Simulation summary

## MoP in P63/mmc
DFT-PBEsol results
remark: doubtful: it includes the strain energy of another functional's geometry
formation energy per atom: -0.7 eV atom⁻¹

## Sc2Ta2Al3 in P6/mmm
DFT-PBE results
remark: doubtful: it includes the strain energy of another functional's geometry
formation energy per atom: -0.3 eV atom⁻¹

## Nb2CSi in Pmc21
DFT-r2SCAN results
formation energy per atom: -0.3 eV atom⁻¹

## Sn4SSe7 in C2
SevenNet-l3i5 (machine-learned potential) results
formation energy per atom: -0.3 eV atom⁻¹

## Li2TiWO6 in P4/m
DFT-r2SCAN results
formation energy per atom: -2.6 eV atom⁻¹

## Mg2SSe in P3m1
DFT-PBEsol results
formation energy per atom: -1.3 eV atom⁻¹

## WMo3Te8 in Imm2
vdW-DF-cx results
remark: doubtful: it includes the strain energy of another functional's geometry
formation energy per atom: -0.2 eV atom⁻¹

## MgAl2O4 in Imma
DFT-PBEsol results
formation energy per atom: -3.0 eV atom⁻¹
observed: MgAl2O4 (spinel, Fd-3m): formation enthalpy -549.5 kcal/mol, or -3.404 eV/atom (298.15 K, activity-corrected Al-Mg melt equilibrium)